Simulation summary

compound, space group, case, theory, remark, result
β-Ga₂O₃, -, "substitutional Tc on the Ga site, on Ga bonded to 6 O at 2.00 Å on average, magnetization 1 μB per cell at charge +3 and 2 μB per cell at charge +2, not the lowest-energy form at charge +3", r²SCAN, "one charge would lose its carrier to a band; the host also self-traps holes; such barriers missed their lab check, and real ones can be far lower", classical hole capture barrier at charge +2 from the configuration coordinate diagram 0.35 eV
wurtzite gallium(III) nitride, -, "Sc–vacancy complex (Sc_{Ga}–V_{Ga}), μ_tot(q = -2) = 1 μB, μ_tot(q = -3) = 0 μB", r²SCAN, "such barriers missed their lab check, and real ones can be far lower", "classical barrier for electron capture at charge state -2 (configuration-coordinate diagram) 0.01 eV; non-radiative electron-capture barrier by Marcus theory, starting from charge state -2 0.04 eV"
monoclinic zirconium dioxide, P2₁/c, "Os substitutional on Zr (Os_{Zr}), spin state with total moment 0 μB for defect charge -2 and 1 μB for defect charge -3, metastable form of the defect at charge -2", HSE, "a lower electronic state was found; one charge is never the lowest (negative U); such barriers missed their lab check, and real ones can be far lower", "classical barrier for electron capture at charge state -2 (configuration-coordinate diagram) 0.13 eV; non-radiative electron-capture barrier by Marcus theory, starting from charge state -2 0.16 eV"
IGZO (InGaZnO₄), P2/m, "W substitutional on In (W_{In}), with an ordered cation distribution, In sublattice site surrounded by 6 O at 2.19 Å on average, net spin moment 1 μB when the charge is +2 and 2 μB when it is +1", DD-r²SCAN, "from an extrapolated curve; such barriers missed their lab check, and real ones can be far lower", classical hole capture barrier at charge +1 from the configuration coordinate diagram 1.32 eV
monoclinic HfO2, P21/c, "Sn on Hf's site next to a vacancy of O, on the O site with 3 Hf neighbours at a mean 2.08 Å, net spin 1 μB at charge +1 and 0 μB at charge 0", HSE, "one charge is never the lowest (negative U); the host also self-traps holes; such barriers missed their lab check, and real ones can be far lower", "classical hole capture barrier at charge 0 from the configuration coordinate diagram 0.47 eV; non-radiative hole-capture barrier by Marcus theory, starting from charge state 0 0.35 eV"
4H-silicon carbide, -, "Co interstitial (Coᵢ), μ_tot(q = 0) = 1 μB, μ_tot(q = -1) = 0 μB", HISS, "one charge is never the lowest (negative U); such barriers missed their lab check, and real ones can be far lower", "classical barrier for electron capture at charge state 0 (configuration-coordinate diagram) 0.46 eV; non-radiative electron-capture barrier by Marcus theory, starting from charge state 0 0.36 eV"
CuAu-I ordered In₀.₅Ga₀.₅As, -, "technetium dopant on a gallium site, net spin 1 μB at charge +1 and 0 μB at charge 0", HISS, "such barriers missed their lab check, and real ones can be far lower", "classical barrier for electron capture at charge state +1 (configuration-coordinate diagram) 0.84 eV; non-radiative electron-capture barrier by Marcus theory, starting from charge state +1 0.94 eV; classical hole capture barrier at charge 0 from the configuration coordinate diagram 0.14 eV; non-radiative hole-capture barrier by Marcus theory, starting from charge state 0 0.13 eV"
diamond cubic Si, Fd-3m, "B on Si's site next to In on Si's site, net spin 1 μB at charge -1 and 0 μB at charge -2", DD-r²SCAN, "the pair isn't bound at some charges; from an extrapolated curve; such barriers missed their lab check, and real ones can be far lower", classical hole capture barrier at charge -2 from the configuration coordinate diagram 0.88 eV